r2SCAN+rVV10 run on SnReO₃ (R3̄) finished: formation energy = -1.49 eV per atom